Task: estimate the r²SCAN result for cubic Ge [Fd-3m, cubic] (under a constant hydrostatic tension of 2 GPa, in tension along [111], other stresses relaxed, stress and strain counted from the hydrostatic state).
Answer: distance between the Ge-Ge neighbours that the load stretches most (at 12.5% tensile strain) 2.756 Å, distance between the Ge-Ge neighbours that the load stretches most (at 15% tensile strain) 2.826 Å, distance between the Ge-Ge neighbours that the load stretches most (at 16% tensile strain) 2.859 Å, distance between the Ge-Ge neighbours that the load stretches most (at 17.5% tensile strain) 2.910 Å and distance between the Ge-Ge neighbours that the load stretches most (at 20% tensile strain) 3.038 Å